Calculations on ordered PbS0.2Se0.4Te0.4 [R-3m] (R-3m configuration, 14% heteroatomic pairs) with GFN1-xTB (tight binding) yield a configurational energy relative to the ordered R-3m structure containing 29% unlike pairs of -0.162 meV per atom.